Mg3Sc5N7 in R3m, (01-12) surface; r2SCAN; surface energy σ 1.1 J m⁻²
Ga3Na3Se8Si in P4/nbm, no. 125; r²SCAN+rVV10; K_0 27 GPa
Ta-W-Co-Sn compound TaWCoSn in I4/mmm, no. 139; r2SCAN; K_0 157 GPa
high-pressure δ-divanadium pentoxide; r²SCAN+rVV10; density 4.29 g/cm3; energy relative to competing phases 25 meV per atom; E_coh 5.93 eV/atom; vs lab value: V2O5 (Pmmn): cohesive energy = 5.6292 eV per atom (0 K); V2O5 (orthorhombic, Pmmn): density = 3.35 g/cm³ (theoretical density)
L21 NbNi2Sn; r²SCAN+rVV10; magnetic moment per atom 0.0 μ_B/atom
titanium tantalum nitride (TiTa8N) in P4/nmm, no. 129; a learned potential, on slabs that it relaxed and DFT didn't; weighted surface energy ⟨γ⟩ from the Wulff construction (slabs optimised with an ML potential, not with DFT) 2.57 J m⁻²; area fraction of the dominant facet family in the Wulff shape (MLIP-relaxed slabs, no DFT relaxation) 27 %; flatness of the Wulff construction from slabs optimized with a machine-learned interatomic potential and not with DFT 1.21; elongation of the Wulff polyhedron based on surface slabs relaxed by a machine-learned force field instead of DFT 1; Wulff shape sphericity (MLIP-relaxed slabs, no DFT relaxation) 0.93
Li-Cu-Al compound Li6CuAl2 in R-3m, no. 166, (21-31) surface; r2SCAN; vacuum work function 3.0 eV
Mn-Co-Pt compound MnCo5Pt4 in C2/m, no. 12, (510) surface; r2SCAN; vacuum work function 4.9 eV
Y5Mo2O12 in C2/m; r2SCAN (remark: the magnetic order is undecided); magnetic moment per atom 0.1 μ_B/atom
AcIrSe3 in Pnma; r²SCAN+rVV10; heat of formation -1.4 eV/atom
Ba2F6Hf2K2MgO5 in P4/nmm, no. 129; r²SCAN+rVV10 (remark: or more); m*_e along the heaviest axis 50 m₀; hole effective mass in the heaviest direction 50 m₀
Rb2PtI6 in Fm-3m; vdW-DF-cx; magnetic moment per atom 0.0 μ_B/atom